Crystal  Space group  Theory  Surface energy for the energetically favored orientation and termination [J/m2]
Cu2CdGeTe4  No. 121  r2SCAN+rVV10  0.36